Calculations on the gas-phase reaction MoH6 → MoH5 + H with r2SCAN-D4//PBE0-D3(BJ) (remark: not checked against measurements) yield a bond dissociation enthalpy at 298 K of 253.8 kJ/mol.
Calculations on the gas-phase reaction Ga(iPrCp) → Ga + iPrCp with ωB97M-V//PBE0-D3(BJ) (remark: not checked against measurements) yield a bond dissociation enthalpy at 298 K of 340.8 kJ/mol, a G(products) − G(reactants) at 298 K and 1 bar of 299 kJ/mol, a G(products) − G(reactants) at 500 K and 1 bar of 271 kJ/mol and a G(products) − G(reactants) at 700 K and 1 bar of 241 kJ/mol.